With PBEsol on HSE06 geometries, we obtain for the C_N-O_i complex in beta-Si3N4 (charge +2, spin 1/2, on the N site with 3 Si at a mean 1.73 Å, about C1 symmetry, nucleus: N with 3 Si at 1.70 to 1.77 Å, 2.87 Å from the atom with the most spin) a ¹⁴N isotropic hyperfine coupling constant of 6.88 MHz, a ¹⁴N anisotropic hyperfine constant b (A∥ = a + 2b) of 2.04 MHz, a CQ(¹⁴N) of -2.01 MHz and a Voronoi spin population of the atom of 0.042 electrons.